Simulation summary

Calculations on HfZr3O8 in Pmm2 (+3% biaxial strain in the (010) plane) with DFT (PBEsol) yield an elastic strain energy of 17.46 meV atom⁻¹ and an average in-plane normal stress (+ tensile, − compressive) of 7.556 GPa.

With RPBE, we obtain for KLaO6Ti2 in Amm2 ((001) in-plane biaxial strain of +1%, no out-of-plane cell relaxation) an elastic strain energy of 2.092 meV atom⁻¹ and an average in-plane normal stress (+ tensile, − compressive) of 3.015 GPa.

Calculations on TaCr5N6 in P-6m2 (-1.5% biaxial strain in the (0001) plane) with MACE-MPA-0 (machine-learned potential) yield an elastic strain energy of 5.415 meV atom⁻¹ and an average in-plane normal stress (+ tensile, − compressive) of -6.721 GPa.

Calculations on a 2D form of SSeTi (+2.4% equibiaxial in-plane strain) with GFN1-xTB (tight binding) yield an elastic strain energy of 5.465 meV atom⁻¹ and an average in-plane stress σ_2D (+ tensile, − compressive) of 1.091 N/m.

Calculations on fluorite-type strontium chloride in Fm-3m (+2% biaxial strain parallel to (001)) with CHGNet 0.3.0 (machine-learned potential) yield an elastic strain energy of 4.262 meV atom⁻¹ and an average in-plane normal stress (+ tensile, − compressive) of 1.097 GPa.

Calculations on Ga2Th in I41/amd (-0.8% biaxial strain parallel to (001)) with MACE-MPA-0 (machine-learned potential) yield an elastic strain energy of 1.827 meV atom⁻¹ and an average in-plane normal stress (+ tensile, − compressive) of -1.659 GPa.

Calculations on A15 GaMo3 in Pm-3n ((110) in-plane biaxial strain of +2.4%, no out-of-plane cell relaxation) with PET-OMAD-S (machine-learned potential) yield an elastic strain energy of 26.73 meV atom⁻¹ and an average in-plane normal stress (+ tensile, − compressive) of 11.48 GPa.

With DFT (PBEsol), we obtain for a 2D form of B2NP (+1.5% equibiaxial in-plane strain) an elastic strain energy of 11.60 meV atom⁻¹ and an average in-plane stress σ_2D (+ tensile, − compressive) of 3.425 N/m.

With SevenNet-0 (machine-learned potential), we obtain for FeLaSi in P4/nmm (uniaxial strain ∥ [001]: -4.5%, transverse dimensions constant) an elastic strain energy of 10.24 meV atom⁻¹ and a longitudinal stress in uniaxial tension (+) or compression (−) of -3.757 GPa.

Calculations on ordered Ba0.5Ca0.5Si2 in P2/m (uniaxial strain ε = -1% along [010]) with PET-OMAD-S (machine-learned potential) yield an elastic strain energy of 0.505 meV atom⁻¹ and a longitudinal stress in uniaxial tension (+) or compression (−) of -0.755 GPa.

With MACE-MPA-0 (machine-learned potential), we obtain for Co2Cu4PdPt in P4mm (+1.5% biaxial strain parallel to (001)) an elastic strain energy of 2.560 meV atom⁻¹ and an average in-plane normal stress (+ tensile, − compressive) of 2.017 GPa.

Calculations on AgCu2Sn in Amm2 (-1% biaxial strain parallel to (100)) with SevenNet-0 (machine-learned potential) yield an elastic strain energy of 0.722 meV atom⁻¹ and an average in-plane normal stress (+ tensile, − compressive) of -0.773 GPa.

Calculations on GaPb3 in P63/mmc (+2% biaxial strain in the (0001) plane) with DFT (PBE) (remark: doubtful) yield an elastic strain energy of 5.079 meV atom⁻¹.

Calculations on Zn2NCl in R3m (+1% biaxial strain in the (0001) plane) with PBE+D3 yield an elastic strain energy of 1.994 meV atom⁻¹ and an average in-plane normal stress (+ tensile, − compressive) of 1.872 GPa.

With MACE-MPA-0+D3(BJ) (machine-learned potential), we obtain for CdI2-type hafnium diselenide (+3% biaxial strain parallel to (0001)) an elastic strain energy of 15.99 meV atom⁻¹ and an average in-plane normal stress (+ tensile, − compressive) of 3.394 GPa.

Calculations on Mg5O6Zn in C2/m (uniaxial strain ε = -3.6% along [100]) with rigid-ion Morse (force field) yield an elastic strain energy of 10.91 meV atom⁻¹ and a longitudinal stress in uniaxial tension (+) or compression (−) of -10.84 GPa.

With GFN1-xTB (tight binding), we obtain for Ge3Si4Sn5 in P3m1 (uniaxial strain ε = -3% along [1-100]) an elastic strain energy of 4.294 meV atom⁻¹ and a longitudinal stress in uniaxial tension (+) or compression (−) of -1.597 GPa.

Calculations on Ge2PbSi in P3m1 (+1.6% biaxial strain parallel to (0001)) with PET-OMAD-S (machine-learned potential) yield an elastic strain energy of 4.154 meV atom⁻¹ and an average in-plane normal stress (+ tensile, − compressive) of 1.547 GPa.

With SevenNet-0 (machine-learned potential), we obtain for CaFe2O4 (calcium ferrite) in Cmcm (uniaxial strain ε = -1% along [001]) an elastic strain energy of 0.654 meV atom⁻¹ and a longitudinal stress in uniaxial tension (+) or compression (−) of -1.909 GPa.

With PET-OMat-S (machine-learned potential), we obtain for IrPtSi2 in Pmn21 (uniaxial strain ε = -0.75% along [010]) an elastic strain energy of 1.097 meV atom⁻¹ and a longitudinal stress in uniaxial tension (+) or compression (−) of -3.068 GPa.

With DFT-LDA, we obtain for alpha-tin monoxide ((100) in-plane biaxial strain of +1.6%, no out-of-plane cell relaxation) an elastic strain energy of 2.166 meV atom⁻¹ and an average in-plane normal stress (+ tensile, − compressive) of 1.347 GPa.

Calculations on diamond (carbon) (+1.2% biaxial strain parallel to (001)) with DFT (PBEsol) yield an elastic strain energy of 4.287 meV atom⁻¹ and an average in-plane normal stress (+ tensile, − compressive) of 13.53 GPa.

With DFT (PBEsol), we obtain for Ba2O6PbTi in Amm2 (sheared by +2.25% between the [001] and [010] axes) an elastic strain energy of 1.261 meV atom⁻¹ and a shear stress τ of 1.236 GPa.

With DFT (PBEsol), we obtain for LuNbO8Si2 in I-4m2 ((100) in-plane biaxial strain of +3.6%, no out-of-plane cell relaxation) an elastic strain energy of 44.40 meV atom⁻¹ and an average in-plane normal stress (+ tensile, − compressive) of 17.27 GPa.

With PET-MAD-S 1.6 (machine-learned potential), we obtain for MoPTi in Pmn21 (+2.4% biaxial strain parallel to (001)) an elastic strain energy of 17.84 meV atom⁻¹ and an average in-plane normal stress (+ tensile, − compressive) of 8.178 GPa.

With DFT-LDA, we obtain for GeSi2 in C2/c (-3.6% biaxial strain in the (001) plane) an elastic strain energy of 38.80 meV atom⁻¹ and an average in-plane normal stress (+ tensile, − compressive) of -9.032 GPa.

Calculations on wurtzite indium nitride ((10-10) in-plane biaxial strain of +3%, no out-of-plane cell relaxation) with GFN1-xTB (tight binding) yield an elastic strain energy of 16.15 meV atom⁻¹ and an average in-plane normal stress (+ tensile, − compressive) of 4.632 GPa.

With SevenNet-l3i5 (machine-learned potential), we obtain for Si in I-43m (+3.6% uniaxial strain along [001]) an elastic strain energy of 8.410 meV atom⁻¹ and a longitudinal stress in uniaxial tension (+) or compression (−) of 3.357 GPa.

Calculations on AuNaTe in P63/mmc (uniaxial strain ε = -1% along [0001]) with MACE-MPA-0 (machine-learned potential) yield an elastic strain energy of 0.207 meV atom⁻¹ and a longitudinal stress in uniaxial tension (+) or compression (−) of -0.237 GPa.

With DFT (PBEsol), we obtain for Na6O8SnW in P2 (+1.2% biaxial strain parallel to (001)) an elastic strain energy of 1.946 meV atom⁻¹ and an average in-plane normal stress (+ tensile, − compressive) of 2.064 GPa.

With r2SCAN meta-GGA, we obtain for Ti4Co7Ge3Si3 in R3m (-2% biaxial strain in the (0001) plane) (remark: doubtful) an elastic strain energy of 14.19 meV atom⁻¹.

With EAM (force field), we obtain for L10 CuNi ((001) in-plane biaxial strain of -2.4%, no out-of-plane cell relaxation) an elastic strain energy of 15.12 meV atom⁻¹ and an average in-plane normal stress (+ tensile, − compressive) of -9.521 GPa.